First-principles data

Task: estimate the MACE-MPA-0 (machine-learned potential) result for Ti3Mn3Cr2 in R-3m.
Answer: transverse speed of sound in a polycrystal 3.155 km/s and elastic Debye temperature 448.6 K

Task: estimate the hybrid DFT (HSE06) result for Sc4SbTeS2 in P2/m.
Answer: transverse speed of sound in a polycrystal 3.368 km/s and elastic Debye temperature 402.8 K

Task: estimate the MACE-MPA-0 (machine-learned potential) result for MgZnHfO4 in Cm.
Answer: transverse speed of sound in a polycrystal 2.996 km/s and elastic Debye temperature 423.2 K

Task: estimate the PET-OMat-S (machine-learned potential) result for Hf3TiC4 in Cmce.
Answer: transverse speed of sound in a polycrystal 3.662 km/s and elastic Debye temperature 518.4 K

Task: estimate the DFT-PBEsol result for orthorhombic GaSc3O in Cmcm.
Answer: transverse speed of sound in a polycrystal 4.066 km/s and elastic Debye temperature 529.2 K

Q: What does DFT (r2SCAN) give for rhombohedral Ni9Y2Mg in R3m?
A: The transverse speed of sound in a polycrystal is 2.961 km/s and the elastic Debye temperature is 412.9 K.

Task: estimate the DFT-PBEsol result for Ba5SrLa2In8 in I4/mmm.
Answer: transverse speed of sound in a polycrystal 1.685 km/s and elastic Debye temperature 172.2 K

Q: What does PET-MAD-S 1.6 (machine-learned potential) give for triclinic ordered OsSbTe0.5S0.5 in P-1?
A: The transverse speed of sound in a polycrystal is 2.930 km/s and the elastic Debye temperature is 351.2 K.

Task: estimate the PET-MAD-S 1.6 (machine-learned potential) result for Cu4BeZnGe2Se6Te2 in Pm.
Answer: transverse speed of sound in a polycrystal 2.226 km/s and elastic Debye temperature 262.8 K

Q: What does DFT (r2SCAN) give for HfVSn2O8 in Immm?
A: The transverse speed of sound in a polycrystal is 3.828 km/s and the elastic Debye temperature is 561.1 K.

Task: estimate the PET-OMAD-S (machine-learned potential) result for monoclinic ZnMg3Cd2S6 in Pm.
Answer: transverse speed of sound in a polycrystal 2.275 km/s and elastic Debye temperature 269.6 K

Q: What does PET-OMat-S (machine-learned potential) give for monoclinic ordered CdS0.2Te0.3Se0.5 in Pm?
A: The transverse speed of sound in a polycrystal is 1.676 km/s and the elastic Debye temperature is 178.5 K.

Task: estimate the DFT-PBEsol result for orthorhombic MoCrSr4O8 in Cmmm (remark: doubtful).
Answer: transverse speed of sound in a polycrystal 3.534 km/s and elastic Debye temperature 495.8 K

Q: What does PET-OMat-S (machine-learned potential) give for MnRh6CdIn4 in Cmmm?
A: The transverse speed of sound in a polycrystal is 2.408 km/s and the elastic Debye temperature is 315.6 K.

Task: estimate the MACE-MPA-0 (machine-learned potential) result for MgZnCdSe2Te in Cmc21.
Answer: transverse speed of sound in a polycrystal 1.961 km/s and elastic Debye temperature 212.8 K

Q: What does DFT (r2SCAN) give for orthorhombic AuZn3Pt4 in Fmm2?
A: The transverse speed of sound in a polycrystal is 1.560 km/s and the elastic Debye temperature is 213.3 K.

Task: estimate the DFT-PBEsol result for monoclinic Ga2TiF8 in C2/m.
Answer: transverse speed of sound in a polycrystal 2.436 km/s and elastic Debye temperature 340.8 K

Q: What does EAM (force field) give for triclinic PtCoFe4Ni6 in P1?
A: The transverse speed of sound in a polycrystal is 2.346 km/s and the elastic Debye temperature is 350.6 K.

Task: estimate the PET-OMat-S (machine-learned potential) result for orthorhombic Cu4AuAgI4Br4 in Imm2.
Answer: transverse speed of sound in a polycrystal 1.103 km/s and elastic Debye temperature 118.4 K

Q: What does EAM (force field) give for orthorhombic Pt3Pd2Co4Fe in Pmm2?
A: The transverse speed of sound in a polycrystal is 2.143 km/s and the elastic Debye temperature is 306.2 K.

Task: estimate the DFT (r2SCAN) result for monoclinic FeCsI2Br in C2/m.
Answer: transverse speed of sound in a polycrystal 0.931 km/s and elastic Debye temperature 88.72 K

Task: estimate the MACE-MPA-0 (machine-learned potential) result for Ba3Ca3AsP5 in R3.
Answer: transverse speed of sound in a polycrystal 2.694 km/s and elastic Debye temperature 289.6 K

Task: estimate the PET-OMAD-S (machine-learned potential) result for monoclinic AgCu4Pt in C2/m.
Answer: transverse speed of sound in a polycrystal 1.971 km/s and elastic Debye temperature 282.1 K

Task: estimate the DFT-PBEsol result for monoclinic ordered CdS0.2Se0.2Te0.6 in Cm.
Answer: transverse speed of sound in a polycrystal 1.618 km/s and elastic Debye temperature 172.9 K